First-principles data

r2SCAN+SOC predicts that MoPt (P4/mmm) has a density of states within about 0.2 eV of the Fermi energy of 0.778 states/eV per atom and a mean carrier speed at the Fermi energy of 4.580 10⁵ m/s.
PBEsol gives the (100) face of SrMgGaGe$_2$ (I$\bar{4}$m2) (film thickness 8.6 Å) a density of states within about 0.2 eV of the Fermi energy of 0.467 states/eV per atom.
SCAN+rVV10 gives the (100) face of Hf$_2$Zn$_2$Ga (Cmmm) (film thickness 10.5 Å) a density of states within about 0.2 eV of the Fermi energy of 0.754 states/eV per atom.
PBEsol predicts that the (11$\bar{2}$0) face of Mn$_2$Fe$_5$Co (R3m) (film thickness 6.0 Å) (remark: doubtful) has a density of states within about 0.2 eV of the Fermi energy of 1.361 states/eV per atom, an electron spin polarization in an energy window around E$_F$ of -5.43 % and a maximum local spin moment of 3.040 μB.